DFT results

r2SCAN+U predicts that Cu2Ta4O11(001) [C2] (remark: may be polar) has a surface energy per unit area of 1.25 J/m^2.